Computed values

aqueous half-reaction [MoO3Cl2(H2O)]²⁻ + H⁺ + e⁻ ⇌ [MoO2Cl2(OH)]²⁻ + H2O / r2SCAN-D4/SMD//B3LYP-D4 with 12 explicit outer waters (remark: the method's mean absolute error on like measurements is 0.30 V) / standard electrode potential vs SHE -0.38 V
aqueous half-reaction [WO(OH)2(H2O)3]²⁺ + e⁻ ⇌ [WO(OH)2(H2O)3]⁺ / LC-ωPBE-D3(BJ)/SMD//B3LYP-D4 with no outer waters and a literature proton hydration energy (remark: the same calculation in ωB97M-V/SMD missed its lab check; the method's mean absolute error on like measurements is 0.44 V) / standard electrode potential vs SHE 0.55 V
aqueous half-reaction [Cu(NH3)(H2O)4]²⁺ + e⁻ ⇌ [Cu(NH3)(H2O)2]⁺ + 2 H2O / PBE0-D3(BJ)/SMD//B3LYP-D4 with no outer waters and a literature proton hydration energy (remark: the same calculation in ωB97M-V/SMD missed its lab check; the method's mean absolute error on like measurements is 0.38 V) / standard electrode potential vs SHE 0.64 V
the aqueous half-reaction [Co(HO2)(H2O2)(O2)(H2O)3] + e⁻ ⇌ [Co(HO2)3(H2O)3]⁻, ligand, in any protonation state: peroxide / r2SCAN-D4/SMD//B3LYP-D4 with no outer waters and a literature proton hydration energy (remark: the same calculation in ωB97M-V/SMD missed its lab check; the method's mean absolute error on like measurements is 0.26 V; a ligand is largely a radical, so the oxidation state is only formal) / standard electrode potential vs SHE 0.09 V
the aqueous half-reaction [RuO3(OH)(H2O)]⁻ + H2O + 2 H⁺ + 2 e⁻ ⇌ [Ru(OH)5(H2O)]⁻ / ωB97M-V/SMD//B3LYP-D4 with 12 explicit outer waters (remark: the method's mean absolute error on like measurements is 0.19 V) / standard electrode potential vs SHE 1.35 V
aqueous half-reaction [Cu(C2H3N3)2(H2O)3]²⁺ + e⁻ ⇌ [Cu(C2H3N3)2]⁺ + 3 H2O, ligand, in any protonation state: 1,2,4-triazole / LC-ωPBE-D3(BJ)/SMD//B3LYP-D4 with no outer waters and a literature proton hydration energy (remark: the same calculation in ωB97M-V/SMD missed its lab check; the method's mean absolute error on like measurements is 0.44 V) / standard electrode potential vs SHE 1.02 V
aqueous half-reaction [FeF(H2O)5]²⁺ + e⁻ ⇌ [FeF(H2O)5]⁺ / r2SCAN-D4/SMD//B3LYP-D4 with 12 explicit outer waters (remark: the method's mean absolute error on like measurements is 0.30 V) / standard electrode potential vs SHE 0.43 V
the aqueous half-reaction [RuF(OH)3(H2O)2] + H⁺ + e⁻ ⇌ [RuF(OH)2(H2O)3] / ωB97M-V/C-PCM//B3LYP-D4 with no outer waters (remark: the same calculation in ωB97M-V/SMD missed its lab check) / standard electrode potential vs SHE 0.70 V
half-reaction [SnF3(OH)2(H2O)]⁻(aq) + 2 H⁺(aq) + 2 e⁻ → [SnF3]⁻(aq) + 3 H2O / ωB97M-V/SMD//B3LYP-D4 with 12 explicit outer waters (remark: the method's mean absolute error on like measurements is 0.19 V) / standard electrode potential vs SHE 0.15 V
the aqueous half-reaction [Pt(OH)2(H2O)4]²⁺ + 2 e⁻ ⇌ [Pt(OH)2(H2O)2] + 2 H2O / ωB97M-V/SMD//B3LYP-D4 with 12 explicit outer waters (remark: the method's mean absolute error on like measurements is 0.19 V) / standard electrode potential vs SHE 0.83 V
aqueous half-reaction [Cu(C2H4NO2)(H2O)4]⁺ + e⁻ ⇌ [Cu(C2H4NO2)(H2O)] + 3 H2O, ligand, in any protonation state: glycinate / r2SCAN-D4/SMD//B3LYP-D4 with 12 explicit outer waters (remark: the method's mean absolute error on like measurements is 0.30 V) / standard electrode potential vs SHE -0.20 V